DFT results

Crystal & System & Method & Remark & Infrared intensity (per cell, field normal to the surface) [km/mol] \\
\hline
H-terminated Si(100)-(2×1) (one H per dimer atom) & band of the antisymmetric B-Cl stretch of Cl bonded to B (one mode per cell) at the reacting site after the step Si-H* + BCl3 → Si-BCl2* + HCl, computational cell 1.2 nm² in area & rev-vdW-DF2 & not checked against measurements; the product may have lower forms & 20 \\
hydroxyl-covered (0001) face of alpha-Al2O3 with 15.3 bridged OH groups/nm² & band of the O-H stretch of hydrogen-bonded OH bonded to two Al (the higher in wavenumber of 2 such; one mode per cell) at the reacting site after the step O-H* + MoCl5 → O-MoCl4* + HCl, computational cell 1.4 nm² in area & DFT (PBEsol) & not checked against measurements; the product may have lower forms & 12 \\
low-cristobalite SiO2(101) (NH2 coverage: 4.9 nm⁻²) & band of the antisymmetric Si-N stretch of NH bonded to two Si (one mode per cell) at the reacting site after the step N-H* + SiMe3(NMe2) → N-SiMe3* + HNMe2, computational cell 1.6 nm² in area & rev-vdW-DF2 & not checked against measurements; one of several forms of this termination; the product may have lower forms & 130 \\
β-Si3N4(0001) with NH2 and NH coverages of 6.0 and 6.0 nm⁻² & band of the rock of NH2 bonded to Si (the lower in wavenumber of 2 such; 2 modes per cell) at the reacting site after the step N-H* + SiMe3(NMe2) → N-SiMe2(NMe2)* + CH4, computational cell 1.5 nm² in area & rev-vdW-DF2 & not checked against measurements; the product may have lower forms; less sure, as it couples to atoms that were held & 1.4 \\
NH2/H-terminated AlN(10-10) (one NH2 on each surface Al, one H on each surface N) & band of the antisymmetric N-C stretch of CH3 bonded to N (mixed with the skeletal bend at Hf bonded to five N; 2 modes per cell) at the reacting site after the step N-H* + Hf(NMe2)4 → N-Hf(NMe2)3* + HNMe2, computational cell 0.9 nm² in area & DFT (PBEsol) & not checked against measurements; the product may have lower forms & 17 \\
H-terminated Ge(100)-(2×1) (one H per dimer atom) & band of the bend of GeH bonded to three Ge (2 modes per cell) at the reacting site before the step Ge-H* + SiMe3(NMe2) → Ge-NMe2* + SiHMe3, computational cell 1.3 nm² in area & r²SCAN+rVV10 & not checked against measurements; this method's intensities are noisy on Si and Ge, and weak ones by twofold or more & 0.1 \\